Computed values

## trigonal Cu<sub>3</sub>AuSn<sub>2</sub> (P-3m1, trigonal)
PET-OMat-S (machine-learned potential) results
atomic volume: 17.0 Å³/atom

## cubic Ra<sub>2</sub>YMoO<sub>6</sub> (Fm-3m, cubic), biaxial ε<sub>∥</sub> = -1.5%, (001) plane
HSE results
atomic volume: 14.7 Å³/atom

## tetragonal ReNCl<sub>4</sub> (I4, tetragonal), under an applied pressure of 2 GPa
rVV10 results
atomic volume: 20.9 Å³/atom

## TaW5Nb2 (I4/mmm)
r2SCAN+SOC results
atomic volume: 16.6 Å³/atom

## orthorhombic Hf<sub>3</sub>ZrN<sub>4</sub> (Pmm2, orthorhombic)
GGA-PBEsol results
atomic volume: 11.5 Å³/atom

## tetragonal Hf<sub>2</sub>TaCN<sub>2</sub> (I4/mmm, tetragonal)
SCAN results
atomic volume: 11.3 Å³/atom

## cubic Tl<sub>4</sub>AsBi<sub>3</sub> (P-43m, cubic)
r²SCAN results
atomic volume: 38.4 Å³/atom

## orthorhombic Mg<sub>3</sub>HgSSe<sub>3</sub> (Amm2, orthorhombic)
SG4 results
atomic volume: 25.8 Å³/atom

## monoclinic ScIn<sub>2</sub>AlO<sub>6</sub> (C2/m, monoclinic)
HSE results
atomic volume: 11.0 Å³/atom

## tetragonal YScIn (P4/nmm, tetragonal)
GGA-PBEsol results
atomic volume: 26.1 Å³/atom

## tetragonal Fe<sub>3</sub>Pt<sub>2</sub>Ni (P4/mmm, tetragonal)
r²SCAN results
atomic volume: 13.1 Å³/atom

## triclinic In<sub>2</sub>Ga<sub>2</sub>Al<sub>2</sub>Sb<sub>5</sub>As (P1, triclinic)
r²SCAN results
atomic volume: 29.8 Å³/atom

## Sc2RhZn (P4/mmm)
HSE results
atomic volume: 17.6 Å³/atom

## Be5Sc (P6/mmm)
r²SCAN results
atomic volume: 10.4 Å³/atom

## orthorhombic Zn<sub>3</sub>TeS<sub>2</sub> (I2<sub>1</sub>2<sub>1</sub>2<sub>1</sub>, orthorhombic), biaxial ε<sub>∥</sub> = +3%, (001) plane
r²SCAN results
atomic volume: 21.0 Å³/atom

## AuGeAs2 (C2/m), at 10 GPa
PET-OMAD-S (machine-learned potential) results
atomic volume: 17.5 Å³/atom

## SrAl3Si (I4mm)
HISS results
atomic volume: 21.1 Å³/atom

## Hf2Ti2N3 (Imm2)
GGA-PBEsol results
atomic volume: 11.9 Å³/atom

## hexagonal Zr<sub>3</sub>C<sub>2</sub>Si (P6<sub>3</sub>/mmc, hexagonal)
r2SCAN+SOC results
atomic volume: 15.2 Å³/atom

## CdZnSn2O6 (R3)
GGA-PBEsol results
atomic volume: 12.1 Å³/atom

## tetragonal LuOs<sub>2</sub>Si<sub>2</sub> (I4/mmm, tetragonal)
HSE results
atomic volume: 16.3 Å³/atom

## tetragonal Hf<sub>3</sub>Zn<sub>2</sub>In (P4/mmm, tetragonal)
PET-OMat-S (machine-learned potential) results
atomic volume: 19.3 Å³/atom

## tetragonal SrCuSn<sub>3</sub> (I4mm, tetragonal)
vdW-DF-C09 results
atomic volume: 25.6 Å³/atom

## rhombohedral B<sub>2</sub>AsSb (R3m, rhombohedral), -3% [1-100] uniaxial strain
GGA-PBEsol results
atomic volume: 15.5 Å³/atom